Calculated properties

Within HSE06 ΔSCF on r²SCAN+rVV10 geometries, a C atom (in a molecule with no bond to the surface; bonded to H and 2 N) of intact adsorbed imidazole on α-cristobalite SiO2(101) surface with 2.4 OSi(CH3)3 and 2.4 OH groups per nm² (adsorption density 0.61 nm⁻²) (remark: its lab check passed, but had no case like this; one of several forms of this termination) is found to have a core-level C 1s binding energy (from the vacuum level of the adsorbate-free surface, calibrated to one measured line) of 291.22 eV.

A C atom (bonded to 3 F and C; one of 2 alike) of intact adsorbed hexafluoroacetylacetone (enol) on HfO2(-111) (monoclinic, hydroxylated, 2.3 terminal OH + 2.3 bridging OH + 2.3 H2O per nm²) (adsorption density 0.76 nm⁻²) was studied in r²SCAN ΔSCF on r²SCAN+rVV10 geometries (remark: its lab check passed, but had no case like this; at best metastable, as a reacted form is lower; a bond of the surface opens), where its core-level C 1s binding energy (from the vacuum level of the adsorbate-free surface, calibrated to one measured line) equals 296.80 eV.